compound & symmetry & system & method & remark & energy of formation [eV] \\
\hline
TaO2F & Imma, orthorhombic & neutral O vacancy defect (site 1 of 2), supercell size: 32 atoms, reference: pure elements & DFT-PBEsol & doubtful: the cell isn't fully relaxed & 6.03 \\
IrIn3 & Cmcm, orthorhombic & neutral In vacancy defect (12-fold site), in the indium-rich limit, using a cell of 24 atoms & PET-MAD-S 1.6 (machine-learned potential) & - & 1.32 \\
Li2UN2 & P-3m1, trigonal & neutral Li vacancy defect, supercell size: 30 atoms, reference: pure elements & DFT-r2SCAN & doubtful: the cell isn't fully relaxed & -0.10 \\
ScFe4Ga & F-43m, cubic & neutral Fe vacancy defect, supercell size: 24 atoms, reference: pure elements & DFT-PBEsol & - & 1.84 \\
MgLa2Ni4Sb3 & P-4m2, tetragonal & neutral La vacancy defect, supercell size: 30 atoms, reference: pure elements & DFT-r2SCAN & - & 3.97 \\
Hf2TiPd4As4 & P1, triclinic & neutral antisite Pd on the Hf sublattice (15-fold site), supercell size: 33 atoms, reference: pure elements & r²SCAN+SOC & doubtful: it includes the strain energy of another functional's geometry & 2.45 \\
La3Ga3Al & P-1, triclinic & neutral antisite Al on the Ga sublattice (next to 1 Al and 1 Ga), supercell size: 28 atoms, reference: pure elements & DFT (LDA) & doubtful: it includes the strain energy of another functional's geometry & 0.48 \\
AsSe2 & - & neutral As vacancy defect in a sheet, in the selenium-rich limit, using a cell of 30 atoms & r²SCAN+D3(BJ)-ATM & doubtful: it includes the strain energy of another functional's geometry & 1.64 \\
CsCuF3 & I4/mcm, tetragonal & neutral F vacancy defect (6-fold site), supercell size: 30 atoms, reference: pure elements & DFT-HSE06 & doubtful: it includes the strain energy of another functional's geometry & 2.62 \\
LaCu2GeSi & I4mm & neutral Cu-on-Si antisite, 25-atom cell, from the pure elements & r²SCAN+SOC & doubtful: it includes the strain energy of another functional's geometry & 1.39 \\
MgRh2Si & Fm-3m, cubic & neutral antisite Si on the Mg sublattice, supercell size: 32 atoms, reference: pure elements & DFT-PBEsol & - & 0.18 \\
In5Al2P4Sb3 & Cm, monoclinic & neutral native Al interstitial, supercell size: 42 atoms, reference: pure elements & DFT-PBEsol & - & 1.93 \\